Compound	Space group	System	Method	Remark	Result
Sn2V	Fddd	(010) slab, slab thickness = 4.7 Å	DFT (PBEsol)	-	calculated band gap 0.0 eV
beta-mercury(II) sulfide	-	Te_S, 1 out of 16	DFT (PBE)	doubtful: it includes the strain energy of another functional's geometry	substitution energy 0.2 eV
AlGa2P3	P-1	neutral Al_i, relative to the pure elements, supercell of 24 atoms	r2SCAN meta-GGA	doubtful: it includes the strain energy of another functional's geometry	defect formation energy 2.1 eV
NbVSe4	P-6m2	neutral Vac_Se (next to 3 V), 24-atom supercell	PBE+D3(BJ)	-	mean outward shift of the defect site's first shell of neighbours 0.269 Å; largest shift of a host atom 0.696 Å